Computed values

Crystal & Functional & Remark & Valence band offset of the film with respect to the substrate [eV] & Conduction band offset of the film with respect to the substrate [eV] & expt. \\
\hline
NaF (100)/Na$_2$HgO$_2$ (110) junction & r2SCAN+rVV10 with HSE06 band edges & - & -3.11 & 2.94 & - \\
F-43m GaAs(110) on F-43m InP(110) & r2SCAN+rVV10 with HSE06 band edges & - & 0.407 & 0.331 & the interface of InP with GaAs: conduction band offset 0.43 eV (in size) \\
cubic ZnS (110)/HfSiO$_4$ (101) junction & r2SCAN+rVV10 with HSE06 band edges & - & 2.21 & -1.67 & - \\
LiCl (100)/LaSF (001) junction & r2SCAN+rVV10 with HSE06 band edges & - & -1.28 & 4.26 & - \\
CuAlTe$_2$ (110)/cubic CdS (110) junction & r2SCAN+rVV10 with HSE06 band edges & - & 1.48 & 1.48 & - \\
Pbcn AlTaO4(010) on R-3c Ga2O3(0001) & r2SCAN+rVV10 with HSE06 band edges & - & 0.366 & 0.714 & - \\
GeSe (001)/BaSiN$_2$ (010) junction & r2SCAN+rVV10 with HSE06 band edges & - & -0.722 & -3.53 & - \\
KBr (100)/MgBr$_2$ (0001) junction & r2SCAN+rVV10 with HSE06 band edges & - & 1.43 & 1.49 & - \\
SrS (100)/LaYO$_3$ (001) junction & r2SCAN+rVV10 with HSE06 band edges & - & 0.516 & -2.42 & - \\
SrF$_2$ (110)/CuCrO$_2$ (01$\bar{1}$2) junction & r2SCAN+rVV10 with HSE06 band edges & - & -4.21 & 1.60 & - \\
BeO (10$\bar{1}$0)/TlSe (211) junction, fit 2 & r2SCAN+rVV10 with HSE06 band edges & - & -3.56 & 5.51 & - \\
InS (101)/hexagonal GaN (10$\bar{1}$0) junction & r2SCAN+rVV10 with HSE06 band edges & - & 0.967 & -0.345 & - \\
Ca$_5$P$_3$O$_{12}$F (11$\bar{2}$0)/Zn$_3$Mo$_2$O$_9$ (001) junction & r2SCAN+rVV10 with HSE06 band edges & - & -0.385 & 2.75 & - \\
trigonal La$_2$O$_3$ (0001)/KErS$_2$ (0001) junction & r2SCAN+rVV10 with HSE06 band edges & 4f levels left out & -2.79 & -0.717 & - \\
BaO$_2$ (001)/SrO$_2$ (001) junction & r2SCAN+rVV10 with HSE06 band edges & - & 0.289 & -0.559 & - \\
ZnF$_2$ (100)/LiZnP (110) junction & r2SCAN+rVV10 with HSE06 band edges & - & -4.70 & -0.402 & - \\
SrS (100)/CsF (100) junction & r2SCAN+rVV10 with HSE06 band edges & - & 4.45 & 0.517 & - \\
GaAs (100)/AgCuS (110) junction, fit 3 & r2SCAN+rVV10 with HSE06 band edges & - & 0.489 & 0.666 & - \\
MgS (100)/TaON (100) junction & r2SCAN+rVV10 with HSE06 band edges & - & 0.390 & 1.15 & - \\
tetragonal HfO$_2$ (001)/SrHfO$_3$ (101) junction & r2SCAN+rVV10 with HSE06 band edges & - & -1.13 & -0.563 & - \\
Fm-3m CaTe(100) on F-43m CdTe(100), fit 2 & r2SCAN+rVV10 with HSE06 band edges & - & -0.268 & 0.465 & - \\
Pnma LaScO3(001) on Pnma SrZrO3(001) & r2SCAN+rVV10 with HSE06 band edges & - & 0.461 & 0.996 & - \\
MgSe (100)/La$_2$Si$_2$O$_7$ (011) junction & r2SCAN+rVV10 with HSE06 band edges & - & 2.97 & -1.44 & - \\
Fd-3m Si(100) on Cc Cu2SiS3(010) & r2SCAN+rVV10 with HSE06 band edges & - & 0.631 & -0.760 & - \\
P3221 SiO2(01-11) on Aea2 Si2CN4(100) & r2SCAN+rVV10 with HSE06 band edges & - & -1.99 & 0.105 & - \\
InF$_3$ (01$\bar{1}$2)/WSe$_2$ (0001) junction & r2SCAN+rVV10 with HSE06 band edges & - & -5.41 & -0.386 & - \\
LaGaO$_3$ (110)/rhombohedral LaAlO$_3$ (0001) junction, fit 3 & r2SCAN+rVV10 with HSE06 band edges & - & 0.00917 & 0.270 & - \\
ferroelectric orthorhombic HfO$_2$ (110)/BaZnOS (010) junction & r2SCAN+rVV10 with HSE06 band edges & - & -2.23 & 0.434 & - \\
AlN (10$\bar{1}$0)/SnO$_2$ (100) junction, fit 2 & r2SCAN+rVV10 with HSE06 band edges & - & 1.79 & 4.58 & - \\
Fm-3m PbF2(111) on C2/c Bi2Se3O10(100) & r2SCAN+rVV10 with HSE06 band edges & - & 0.766 & 1.50 & - \\
SrSe (100)/HgCdTe$_2$ (001) [zincblende (100)] junction & r2SCAN+rVV10 with HSE06 band edges & - & -0.807 & 1.70 & - \\
CaTe (100)/SrSe (100) junction & r2SCAN+rVV10 with HSE06 band edges & - & 1.24 & 0.325 & - \\